Q: What does PBE0-D3(BJ)//ωB97X-D3(BJ) give for the gas-phase reaction HF + Si(OH)3(Si(OH)3) → SiH(OH)3 + SiF(OH)3 (second reactant: a molecular model of an oxygen vacancy, which is an Si-Si bond; surface modeled: silica) (remark: not checked against measurements)?
A: The Δ‡H at 298 K (singlet PES, referenced to separated reactants) is 94.1 kJ mol⁻¹.

Task: estimate the optB88-vdW//rev-vdW-DF2 result for RhCl(CO)2 on the Al/Rh-terminated (110) surface of RhAl (remark: the same calculation in rev-vdW-DF2 missed its lab check; some starts fell apart, so it may be short-lived).
Answer: chemisorption or physisorption energy (negative if bound) -3.29 eV and E_form (ref. Rh(s), CH4(g), H2O(g), HCl(g), H2(g)) 1.50 eV

Task: estimate the LAK result for In2IrLa [#63] (crystal structure from r2SCAN, cell edges a, c, b in order of increasing length).
Answer: ρλ along the a axis at constant λ 19.3 ×10⁻¹⁶ Ω m², resistivity–mean free path product for transport along b, constant-λ approximation 20.8 ×10⁻¹⁶ Ω m², resistivity–mean free path product for transport along c, constant-λ approximation 16.0 ×10⁻¹⁶ Ω m² and resistivity scaling figure of merit ρλ (constant-λ approximation, from orientation-averaged σ) 18.5 ×10⁻¹⁶ Ω m²

Q: What does DFT (r2SCAN) give for the 12 O atoms (those within 4 Å of the defect) at an O vacancy (charge 0; the missing O was bonded to 2 In and 1 Zn; nearest metals In at 1.7 Å, Zn at 1.7 Å, In at 1.8 Å, Zn at 3.4 Å and Zn at 3.5 Å) in amorphous In-Zn oxide (In:Zn = 1:1) (remark: not checked against measurements; a learned potential made the glass)?
A: The average defect-induced change in the initial-state O 1s binding energy of the same atoms is 0.07 eV.

Q: What does DFT (r2SCAN) give for a Ga atom (neighbours O at 1.83, 1.88 and 1.90 Å; H at 1.56 Å; nearest metal Zn at 2.95 Å; 1.56 Å from the defect) at an O vacancy holding two H (charge +2; as one H on metal and a hydroxyl; the missing O was bonded to 2 Ga and 2 Zn; nearest metals Ga at 1.8 Å, Zn at 2.6 Å, Zn at 2.9 Å, Ga at 3.0 Å and Zn at 3.1 Å) in gallium zinc oxide (amorphous, 1 Ga per 1 Zn) (remark: such values missed their lab check; a learned potential made the glass)?
A: The C_Q(⁷¹Ga) is -26.2 MHz and the η (EFG) is 0.08.

Q: What does ωB97M-V//ωB97X-D3(BJ) give for the gas-phase dissociative ionization e⁻ + RhCp(C4H6) → Rh(C4H6) + Cp⁺ + 2 e⁻ (ligand: butadiene) (remark: not checked against measurements)?
A: The reaction threshold energy from thermochemistry at 0 K is 12.57 eV.

Task: estimate the HISS result for nitrogen incorporated in place of oxygen in an amorphous In-Zn-O network (In-to-Zn ratio of 5 to 1) (on a threefold O site with In neighbors at 2.09, 2.10 and 2.16 Å in the pristine host, Fermi energy at the conduction band edge, with respect to ½N2 and ½O2) (remark: a learned potential made the glass; not checked against measurements, and a related check on crystals missed; a single hole may be bound too weakly; one site in one model; may include the glass's own relaxation).
Answer: energy required to form the defect in charge state 0 5.22 eV

Task: estimate the ωB97X-D3(BJ) result for gaseous SiH2(OMe2) (name: (dimethyl ether)dihydridosilicon).
Answer: net atomic charge of silicon in the Hirshfeld scheme -0.03 e, Hirshfeld atomic charge of each terminal H bound to the Si centre -0.13 e and Hirshfeld charge on the dimethyl ether ligand 0.27 e

Task: estimate the ωB97X-D3(BJ) result for the activated complex of the gas-phase reaction in which SiH4 silylates InCl3 to yield In(SiH3)Cl2 and HCl (along the singlet reaction coordinate).
Answer: unsigned imaginary frequency ν_i 1218 cm^-1, r(In–H) for the extra bond linking the two reactants 2.01 Å, In-H Mayer bond order (extra bond between the reactants) 0.15 and Hirshfeld charge of the first reactant fragment -0.10 e

Q: What does rev-vdW-DF2 give for subsurface oxygen occupying an interstitial position in Al-terminated theta-CuAl2(001) (1.4 O nm⁻², minimum-energy site for 2.15 Å ≤ depth ≤ 5 Å) (remark: this method missed its lab check on pure metals)?
A: The absorption energy (μ_O = E(H2O) − E(H2), gas-phase references, exothermic negative) is -1.42 eV and the energy difference ΔE with respect to O at the surface adsorption site is 0.69 eV.

Q: What does r²SCAN on HSE06 geometries give for the Zn-Fe pair (Zn_Si–Fe_i) in diamond cubic Si [#227] (charge 0, spin 2, about Cs symmetry, nucleus: Fe with 1 Zn at 2.41 Å and 9 Si at 2.48 to 2.91 Å, part of the defect and with the most spin)?
A: The net spin within the atom's Voronoi cell is 2.855 electrons.

Q: What does DFT (r2SCAN) give for an O atom (neighbours In at 2.09 Å (which has 5 O), In at 2.12 Å (5 O), In at 2.14 Å (6 O); 2.78 Å from the defect) at an O vacancy holding two H (charge +1; as H2; the missing O was bonded to 3 Ga; nearest metals Ga at 1.8 Å, Ga at 2.2 Å, Ga at 2.3 Å, Ga at 3.3 Å and In at 3.4 Å) in indium gallium oxide (amorphous, 1 In per 1 Ga) (remark: a learned potential made the glass; it may ionize in a larger cell; this form is never the stable one in HSE06)?
A: The spin-up minus spin-down s-electron count in the atomic PAW sphere is 0.006 electrons and the p-electron spin moment of the atom within its PAW sphere is 0.027 electrons.

Task: estimate the DFT (r2SCAN) result for Al on Zr's site in a stack of monoclinic ZrO2(010) between TiN(001) electrodes (at interface 1, 2.4 Å away from the last atomic plane of the electrode, bonded to 1×N and 6×O, 9.2×10¹³ cm⁻²) (remark: one site in one model).
Answer: number of electrons transferred from the defect to the electrode (Bader) -0.31, shortest bond length of the Al atom, to O 1.82 Å and q_B(Al), the net Bader charge 2.60 e

Q: What does rev-vdW-DF2 with HSE06 band edges give for Ta on Sn's site in rutile SnO2 [P42/mnm] (with the pure elements as reservoirs) (remark: not checked against measurements)?
A: The formation energy with the Fermi level at midgap is -5.19 eV and the favored charge state for the Fermi level at the gap center is 1 e.

Task: estimate the rev-vdW-DF2 result for N2/t-WSi2(112) (Si-terminated).
Answer: d_N–N of the adsorbed species 1.10 Å

Q: What does RPBE//r²SCAN+rVV10 give for the etch step CF4(g) → CF3 (on 1 Ir) + F (on 1 Ir) (CF4 breaking its C-F bond) on bare Ir(111) (1.02 nm² cell) (remark: not checked against measurements)?
A: The activation energy E_a, referenced to the adsorbed state is 2.21 eV, the saddle-point energy relative to the separated reactants is 2.39 eV, the reverse barrier is 1.67 eV and the overall energy barrier (largest energy rise from any state to any later state) is 2.39 eV.